h-BN (space group P63/mmc), Al on B's site next to C on B's site, at the measured lattice, charge 0, spin 1/2, about C1 symmetry, nucleus: B with 3 N at 1.41 to 1.49 Å, 2.58 Å from the atom with the most spin | r2SCAN on HSE06 geometries (remark: in a test radical the isotropic part was over 25% off the all-electron value) | ¹¹B Fermi contact term A_iso 5.95 MHz | ¹¹B anisotropic hyperfine constant b (A∥ = a + 2b) 2.62 MHz